DFT results

Q: What does r2SCAN+U give for MgNiO3 (R-3)?
A: The calculated least direct gap is 1.94 eV.